Computed values

crystal	symmetry	case	functional	remark	result
reaction Ni(iPr-dad)2* → Ni(CH3CH(CH3)NCHCHNC(CH3)CH3)(iPr-dad)* + H* on Ni/Si-terminated NiSi(111) precovered with 13.0 Si per nm²	-	1.54 nm² cell, iPr-dad: 1,4-diisopropyl-1,4-diazabutadiene	harmonic transition-state theory on r²SCAN+rVV10//rev-vdW-DF2	the same calculation in rev-vdW-DF2 missed its lab check on clean surfaces' barriers; the surface itself rearranges; the search may have missed a lower arrangement of the layer	log₁₀(k_−1/s⁻¹), reverse step, per site with θ = 1 for each reacting adsorbate, T = 300 °C -6.9
amorphous indium gallium zinc oxide with an atomic ratio of In:Ga:Zn = 1:3:6	-	O atom (of a hydroxyl; neighbours Zn at 2.04 Å (which has 5 O), Zn at 2.09 Å (4 O), In at 2.15 Å (6 O); H at 1.028 Å; 1.03 Å from the defect) at interstitial H (charge +1; as a hydroxyl; nearest metals Zn at 2.5 Å, Zn at 2.7 Å, In at 2.7 Å, Zn at 2.7 Å and Ga at 2.8 Å), 1 eV broadening, energy scale calibrated to ZnO's measured peak	r²SCAN with half a core hole	not checked against measurements; a learned potential made the glass; includes a lasting rearrangement of the glass	absolute height of the 1st of 2 peaks in the oxygen K-edge absorption spectrum 1.31 Mb; O K-edge XAS intensity at the top of peak 2 of 2 (as a cross section) 1.42 Mb
a-InGaZnO (In:Ga:Zn = 2:1:1) with one O atom replaced by N	-	at an O site originally bonded to Zn at 1.94 Å, In at 2.12 Å, In at 2.14 Å, In at 2.19 Å, Fermi level at the conduction band minimum, against ½N2 and ½O2	hybrid DFT (HSE06)	a learned potential made the glass; not checked against measurements, and a related check on crystals missed; a single hole may be bound too weakly; one site in one model	E^f (q = 0) 5.12 eV
clean TiN(100) surface	-	reaction toluidine → C7H8N* + H* (by C-H scission, on the surface's metal atoms; toluidine = p-toluidine), 1.16 nm² cell	r²SCAN+rVV10	-	transition-state Bader charge of the reacting Ti atom 1.84 e; transition-state Bader charge of the reacting C atom -0.23 e; transition-state Bader charge of the reacting H atom -0.28 e
gaseous TaF	-	name: tantalum monofluoride	ωB97M-V//ωB97X-D3(BJ)	-	Ta 6s component of the MO emptied upon vertical ionization 90 %; residual weight of the vertically ionized orbital after projecting out the occupied free-atom shells 6 %; root-mean-square radius of the orbital emptied on vertical ionisation 1.9 Å
sinoite (disilicon dinitride oxide)	-	Ir incorporated on the Si sublattice	r²SCAN with HSE06 band edges	spin-orbit coupling matters here, and is left out; less sure for a partly filled d or f shell; the host's gap may be too narrow	(+1/0) defect level above the top of the valence band 2.12 eV; (+1/0) defect level below the bottom of the conduction band 4.49 eV; (0/−1) defect level above the top of the valence band 3.49 eV; (0/−1) defect level below the bottom of the conduction band 3.13 eV; (−1/−2) defect level above the top of the valence band 4.38 eV; (−1/−2) defect level below the bottom of the conduction band 2.23 eV
amorphous-phase InGaZnO4	-	Zn atom (bonded to 4 O; 3.81 Å from the defect) at an O vacancy holding one H (charge -1; as H on metal; the missing O was bonded to 1 Ga and 2 Zn; nearest metals Ga at 1.8 Å, Zn at 2.1 Å, In at 2.5 Å, Zn at 3.0 Å and Zn at 3.4 Å)	DFT (r2SCAN)	such values missed their lab check; a learned potential made the glass; metals trap two of the electrons, and in HSE06 such forms are almost never as stable as charge +1; includes a lasting rearrangement of the glass	⁶⁷Zn quadrupole coupling constant (C_Q) -16.3 MHz; asymmetry η_Q of the quadrupole coupling tensor 0.38
gas-phase dissociation GaH2Ph → GaHPh + H	-	-	r²SCAN-D4//ωB97X-D3(BJ)	not checked against measurements	ΔE_diss(0 K) 3.36 eV
As dangling bond (backed by one As, one Ga and one In) with O in place of the As near the interface of Al2O3 on As-terminated In0.5Ga0.5As(001)	-	0.9 Å into the In0.5Ga0.5As from interface 1, the upper As-terminated (001) face of In0.5Ga0.5As against Al2O3	DFT (r2SCAN)	one site in one model; one charge is only metastable; the defect moves or rebonds away from this site; its depth differs with its charge; the same calculation in HSE06 missed its lab check	+2/+1 CTL relative to the In0.5Ga0.5As VBM -1.42 eV
SiO2/4H-SiC(1-100)	-	O atom (bonded to 1 C at 1.47 Å and 1 Si at 1.65 Å with an angle of 128°; 1.2 Å into the amorphous SiO2 from the interface) in a stack	hybrid DFT (HSE06)	one small model of the interface	IAO partial charge on O in the ground state -0.66 e
pair of neutral Ne and Zr atoms in vacuum	-	lowest electronic state found, head-on collision, by centre-of-mass energy	scalar-relativistic PBE0	not checked against measurements	minimum interatomic separation R_min in a collision at 1000 eV 0.4672 Å; minimum interatomic separation R_min in a collision at 3000 eV 0.3051 Å
w-AlN:La with La at 16.7% of cation sites	-	(0001) film at +2% biaxial strain, one quasi-random Al40La8N48 cell, single domain	r²SCAN+rVV10	this method missed its lab check	d33,f (clamped film, out-of-plane) 5.36 pm/V
gas-phase reaction Ni(nacnac)2 → Ni(nacnac) + nacnac	-	nacnac: N,N'-dimethyl-2,4-pentanediiminato	PBE0-D3(BJ)	-	Ni-L bond length in the reactant (L = leaving ligand, bound through N) 1.960 Å; overall Wiberg-Mayer bond order between the leaving ligand and the rest of the complex 0.72; Bader fragment charge of the leaving ligand before dissociation -0.57 e; D_e (frozen fragment geometries) 441 kJ/mol
gas-phase reaction e + Mo(O)H2 → MoH2 + O⁺ + 2e	-	-	B2GP-PLYP-D3(BJ)//ωB97X-D3(BJ)	not checked against measurements	thermochemical onset at 0 K 20.29 eV
an interstitial N2 molecule in amorphous In-Ga-Zn oxide (In:Ga:Zn = 4:2:3)	-	at a site beside a void where it rests at charge 0 as an N2 molecule, with N bonded to no metal, and N bonded to no metal, Fermi level at the conduction band minimum, against N2 gas	DD-PBE0	a learned potential made the glass; not checked against measurements; without dispersion; one site in one model	E^f (q = 0) 1.26 eV
monolayer PtSe2 on a polar monolayer of α-In2Se3-type Ga2Se3	-	1×1 on 1×1 cells, the polar layer strained to fit, the polar layer's dipole towards PtSe2, which lies on its fourfold side	HSE06 on r²SCAN+rVV10 geometries	not checked against measurements	valence-band offset ΔE_v (PtSe2 minus polar layer) -0.902 eV; E_v of PtSe2 (vacuum level below the polar layer set to zero) -7.317 eV; conduction-band minimum (CBM) energy of PtSe2, with the vacuum level below the polar layer set to zero -5.354 eV
zinc-blende AlP	F-43m	B on P's site	r²SCAN with HSE06 band edges	-	(0/−1) defect level above the top of the valence band 0.78 eV; (0/−1) defect level below the bottom of the conduction band 1.50 eV; (−1/−2) defect level above the top of the valence band 1.46 eV; (−1/−2) defect level below the bottom of the conduction band 0.82 eV
InF3 surface with (01-12) orientation	-	reaction In* + 3 F* + 2 CO(g) → In vacancy + InF3(CO)2(g) at a top In atom (originally bonded to 6 F), 1.17 nm² cell	r²SCAN+rVV10	not checked against measurements	overall ΔE per removed atom 4.06 eV
rhodium	Fm-3m	substrate-free layer, 1.75 nm thick, parallel to the (110) plane, 13 atomic layers	PBEsol on rescaled r²SCAN geometries	not checked against measurements	formation energy per atom relative to the parent bulk crystal at 0 K 0.276 eV/atom; excess energy per unit nominal surface area at 0 K 2.85 J/m²
beta-silicon carbide	-	O incorporated on the C sublattice, 3C polytype, charge +1, spin 1/2, about Td symmetry, nucleus: Si with 3 C at 1.84 Å and 1 O at 2.02 Å, with the most spin, mean of 4 alike	r²SCAN on HSE06 geometries	the cell is far too small for this state; the isotropic part lacks core polarization	isotropic hyperfine constant a(²⁹Si) -15.3 MHz; anisotropic part b of the silicon-29 hyperfine interaction (where A∥ = a + 2b) -5.29 MHz
a single Pd adatom on Pd(111)	-	-	r²SCAN+rVV10	this method missed its lab check on metal adatoms; the slab's magnetism may be an artefact	adatom adsorption energy E_ads (gas-phase atom as zero, negative if bound) -3.330 eV
Zn-W co-doped wurtzite AlN with 25% Zn and 8.33% W on the cation sites	-	stress-free, one quasi-random Al32Zn12W4N48 cell	hybrid DFT (HSE06)	this method missed its lab check	theoretical band gap (counting any defect levels) 1.33 eV
Cl–Si(111) (one Si–Cl bond per top-layer atom)	-	C atom (in CH3; bonded to 3 H, and to Si of the surface) of reacted AlMe3 (split into C2H6AlCl (with Cl from the slab, with no bond to the surface) and CH3 (on Si)), coverage 0.87 per nm²	r²SCAN ΔSCF on r²SCAN+rVV10 geometries	not checked against measurements; other products may be lower	shift in C 1s binding energy from that of C bonded to 3 H and Al in gaseous trimethylaluminum (TMA) -0.23 eV; initial-state component of the C 1s chemical shift with respect to C with one Al and 3 H neighbours in trimethylaluminium vapour 1.91 eV; final-state (screening) part of the C 1s shift (relative to C bonded to 3 H and Al in gaseous AlMe3) -2.14 eV
dissociation of adsorbed CH3C(CH)NCHCHN into adsorbed CH3C(C)NCHCHN and H on the Al/Ni-terminated NiAl(110) surface	-	-	RPBE//rev-vdW-DF2	-	energy barrier for the surface reaction from the adsorbed initial state 1.06 eV